Crystal; Space group; Case; experiment; Method; Remark; Result
NbSnS3Se; P3m1; neutral Nb interstitial, 24-atom cell, from the pure elements; -; optB88-vdW; doubtful: it includes the strain energy of another functional's geometry; defect formation enthalpy ΔHf -0.01 eV
Sn4S5TeSe2; Cm; -; -; r2SCAN; -; "cell length a 13.06 Å; lattice constant b 7.614 Å; c-axis length 7.578 Å"
CdInAlO4; Imma; N substituting for O (next to 1 Al, 1 Cd and 2 In), 1 in 16; -; r2SCAN; -; substitution energy 5.14 eV
baddeleyite (zirconia); -; (001) facet, 10.6 Å thick film; ZrO2 (phase not stated): electron affinity = 2.4 eV; r2SCAN; doubtful: the cells may differ in a second way, such as a distortion that only some of them made, so their differences needn't come from the stated change; EA 3.12 eV
LiBC5; Amm2; (010) facet, 7.6 Å thick film; -; PBE; -; surface energy σ 3.17 J/m2
ordered Mg0.875Zn0.125O; P2/m; phosphorus at the oxygen position (site 4 of 4), substitution level 1/16; -; SevenNet-0 (machine-learned potential); -; substitution energy 8.41 eV
Hf3SeS5; P31m; -; -; PBE+D3(BJ); -; formation energy per atom -1.64 eV/atom
HfZrNbN3; Imm2; neutral zirconium monovacancy, supercell size: 30 atoms; -; PBE; -; average DOS within approximately ±0.4 eV of the Fermi level 0.340 states/eV per atom
ordered Ge0.5Si0.5O2; Cmmm; (010) facet, 12.3 Å thick film; -; PBE0@PBE; -; calculated energy band gap 4.99 eV
3C-silicon carbide; -; (110) facet, 7.7 Å film with H-terminated surfaces; -; HSE06@PBE; -; EA 2.67 eV
HfZrTiN3; Imm2; -; -; PET-MAD-S 1.6 (machine-learned potential); -; atomic volume 11.2 Å³ per atom
HfSiO4; Cmmm; Sc substituting for Hf, 1 in 4; undoped HfSiO4 (amorphous): band gap = 6.0 eV; TPSS; -; "calculated maximum gap around the Fermi energy 2.225 eV; calculated energy separation between the highest filled and lowest empty states 0.000 eV"